Calculated properties

Cr3S8TlV2 (Cm) by a test of r2SCAN's magnetic order (no splitting calculated) -> mean altermagnetic splitting in HSE06 0.000 eV
NaCuMnO4 (Imma) by r2SCAN+U -> volume 10.8 Å³ per atom